crystal  space group  system  theory  result
tetragonal CoYSi  P4/nmm  -  PET-OMat-S (machine-learned potential)  elastic constant C44 58.25 GPa; Poisson's ratio (Hill average) 0.242; longitudinal speed of sound in a polycrystal 5.417 km/s; transverse speed of sound in a polycrystal 3.159 km/s; elastic Debye temperature 402.6 K
tetragonal Ni2PtCo  P4mm  (1 1 0) surface, 3.7 Å thick film  DFT (PBEsol)  net moment 1.0 μB per atom